Computed values

Formula	Space group	System	Method	Remark	Result
GaRu3Ti2	P-3m1, No. 164	neutral V_{Ru} (next to 3 Ga and 5 Ti), calculated in a cell of 36 atoms	SOGGA	-	DOS within ~0.4 eV of EF 0.614 states/eV per atom
La2Pd2Sn	P4/mbm	(101) surface, 12.2 Å film	HSE06	doubtful: it includes the strain energy of another functional's geometry	specific surface energy 1.05 J/m2
In3Sc2YN6	Pmmm, No. 47	P_{N} (next to 2 In and 4 Sc), 1 in every 12 substituted	r²SCAN+D3(BJ)	-	substitution energy 2.34 eV
HgSbTeI	Cm	(010) surface, 8.5 Å film	TASK	-	E_vac − E_VBM 5.25 eV
(0 1 0)-oriented SnZrSr2O6 surface	P2_1/c, No. 14	5.8 Å thick	SevenNet-l3i5+D3(BJ) (machine-learned potential)	-	specific surface energy 1.33 J/m2
Zn8Ru3Y3	C2/m, No. 12	-	r²SCAN	-	lattice parameter along the a axis 13.26 Å; lattice parameter b 8.994 Å; cell length c 4.256 Å
NiSe2	P-3m1	sheet, 2 layers	r²SCAN+D3(BJ)	-	cleavage energy Ecl 0.63 J/m2
VRbBr3	P6_3/mmc, No. 194	-	HSEsol	-	theoretical Eg 3.07 eV
BeCs4P2	R-3m, No. 166	-	PET-MAD-S 1.6 (machine-learned potential)	-	lowest optical phonon frequency at Γ (imaginary shown as negative) 33.47 cm^-1
NiCr2B2	Immm, No. 71	Co_{Ni}, 1 in every 7 substituted	r²SCAN	-	lattice parameter along the a axis 3.025 Å; lattice parameter b 4.349 Å; cell length c 6.583 Å; average nearest-neighbor distance at the 4-coordinate dopant site 1.989 Å; relative variation of the volume per atom -0.096 %
(1 0 1)-oriented CaBa4F10 surface	I4/m, No. 87	10.2 Å thick	HSE06	-	theoretical minimum vertical band gap 7.437 eV
IrPbNaH6	F-43m, No. 216	Mn_{Ir}, 1 in every 4 substituted	LDA	doubtful: it includes the strain energy of another functional's geometry	substitution energy 2.57 eV
In2Au3Pt	C2/m, No. 12	-	HSE06	-	DOS within ~0.4 eV of EF 0.266 states/eV per atom
(10-10)-oriented InZrSc surface	P6_3/mmc, No. 194	8.6 Å thick	rev-vdW-DF2	-	work function Φ 3.80 eV
Zn4Cd2MgO7	Cm, No. 8	neutral O_{i}, vs. pure elements, 42 atoms/cell	r²SCAN	doubtful	ΔEf 1.19 eV
Si7CGe6	R3	neutral O interstitial, 28-atom cell	r²SCAN0	-	theoretical energy separation between the highest filled and lowest empty states 1.920 eV